{"formula": "ruarsite (RuAsS)", "xc": "DFT-r2SCAN", "ΔHf [eV atom⁻¹]": -0.59}
{"formula": "sodium hafnium rhenium hydride NaHfReH6", "sg": "P3m1, No. 156", "xc": "DFT-r2SCAN", "ΔHf [eV atom⁻¹]": -0.24}